First-principles data

KSnH in P2$_1$/m / PET-MAD-S 1.6 (machine-learned potential) / VRH shear modulus G 10.52 GPa / E$_{Hill}$ 25.82 GPa / Poisson's ratio (Voigt–Reuss–Hill average) 0.228 / aggregate compressional wave velocity V$_P$ 3.060 km/s / polycrystalline shear wave velocity 1.817 km/s / Debye temperature from elastic wave velocities 198.2 K